{"compound": "clean Ag(111)", "system": "ordered monolayer of the phosphonic acid C7H9O3P (R-PO(OH)2 → RPO3H* + ½ H2, R = benzyl), 4.63 molecules/nm², 2 per cell", "method": "rev-vdW-DF2", "mean number of bonds to the surface [per molecule]": 3, "mean bond length from the molecule's O to the surface's Ag [Å]": 2.40}